DFT results

| crystal | space group | experiment | theory | remark | enthalpy of formation [eV/atom] |
|---|---|---|---|---|---|
| Fe2BiSb3F16 | Cm | - | r²SCAN | - | -2.4 |
| SrCa3Mg4 | P4/mmm | - | HSE | doubtful: it includes the strain energy of another functional's geometry | -0.1 |
| ScIn3Bi2O4 | Amm2 | - | HSE | - | -1.3 |
| LaYTa2O8 | C2 | - | MACE-MPA-0+D3(BJ) (machine-learned potential) | - | -3.5 |
| TiV5Sn2O2 | Amm2 | - | optPBE-vdW | doubtful: it includes the strain energy of another functional's geometry | -0.8 |
| CaRhSi | P4/nmm | - | TM | doubtful: it includes the strain energy of another functional's geometry | -0.8 |
| NiPdTl12 | I4/mmm | - | HSE | - | 0.0 |
| La2W3O12 | C2/c | formation enthalpy -4540 kJ/mol | DFT-LDA | doubtful: it includes the strain energy of another functional's geometry | -3.0 |
| SrAuAg2 | R3m | - | DFT-LDA | doubtful: it includes the strain energy of another functional's geometry | -0.3 |
| Mg2Cd2Hg4Te7Se | I4mm | - | PET-OMat-S (machine-learned potential) | - | -0.3 |
| ScVAu4 | P4/mmm | - | HSE | doubtful: it includes the strain energy of another functional's geometry | -0.6 |
| Ti5Mn4Cu | P4/mmm | - | PET-OMat-S (machine-learned potential) | - | -0.3 |
| MgPb4Se5 | C2/m | - | SCAN+rVV10 | doubtful: it includes the strain energy of another functional's geometry | -0.7 |
| ordered Sr2.5Ca0.5Zn2 | P4/mmm | - | r²SCAN | - | -0.1 |
| A15 Ti3Pt | - | - | MACE-MPA-0 (machine-learned potential) | - | -0.7 |
| NbCuSn | Pnma | - | BEEF-vdW | doubtful: it includes the strain energy of another functional's geometry | 0.0 |
| PdAl2 | Fm-3m | - | r²SCAN | - | -0.6 |
| SrS3 | Aea2 | - | r²SCAN | - | -1.2 |
| MoGeO2 | R-3m | - | vdW-DF2 | doubtful: it includes the strain energy of another functional's geometry | -1.3 |
| Cd3Hg2SeTe4 | Imm2 | - | PBEsol+D3(BJ) | doubtful: it includes the strain energy of another functional's geometry | -0.2 |
| Sc5Au4In | P4/mmm | - | GGA-PBEsol | - | -0.8 |
| ordered Zr0.25Ti1.75O | P3m1 | - | r²SCAN | - | -2.0 |
| ThCr2Si2-type HoFe2Si2 | I4/mmm | - | MACE-MPA-0 (machine-learned potential) | - | -0.7 |
| Ba2Sr4Bi3O2 | I4/mmm | - | MACE-MPA-0 (machine-learned potential) | - | -1.6 |